We ran r2SCAN meta-GGA on La on Zr's site next to Y on Hf's site in HfZrO4 (Pc) (polar orthorhombic phase, Hf and Zr in alternate (001) planes, charge 0, atom: Y with 7 O at 2.20 to 2.34 Å, part of the defect) and found that its Y Bader charge q (ground state) is 2.23 e. When a surface Y atom (bonded to 6 O, and to Cl of the adsorbate; 0.9 Å below the adsorbate-free surface's top heavy atom) beside reacted MoO2Cl2 (split into ClMoO2 (on O and Y) and Cl (on Y)) on hydroxylated cubic bixbyite Y₂O₃(111) (3.1 bridging OH/nm²) (coverage 0.52 per nm²) is calculated with r2SCAN on r2SCAN+rVV10 geometries (remark: other products may be lower), the ground-state QTAIM charge of Y is 2.23 e and the net Bader charge of the core-ionized yttrium atom, core-hole charge included is 2.54 e. We ran r2SCAN meta-GGA on a defect pair of zirconium-site yttrium and oxygen-site chlorine in m-ZrO₂ (charge 0, on the O site with 3 Zr at 2.05 to 2.16 Å, atom: Y with 6 O at 2.17 to 2.35 Å and 1 Cl at 2.69 Å, part of the defect) and found that its Y Bader charge q (ground state) is 2.22 e. When an Y atom occupying an Ru site in amorphous Ru₃₇Ta₃₇N₂₆ (mean over sites) is calculated with r2SCAN meta-GGA (remark: a learned potential made the glass), the Y Bader charge is 1.48 e, the Bader region volume of the Y atom is 13.1 Å^3, the local magnetic moment of Y is 0 μ_B and the distance from Y to its nearest neighbor is 2.50 Å.